Calculations on an ordinary bond between two Si atoms near the SiO2/Si(001) boundary in model 2 (1.9 Å into the Si from interface 1, total charge 0, reaction: Si-Si + HF → Si-F + H-Si) with r²SCAN + harmonic transition-state theory (remark: one path at one site in one model; an end point may not be fully relaxed; only H's modes are counted; no tunnelling; not checked against measurements) yield a kinetic isotope effect on the reverse rate, hydrogen over deuterium (at 125 °C) of 2.2 and a kinetic isotope effect on the reverse rate, hydrogen over deuterium (at 400 °C) of 1.7.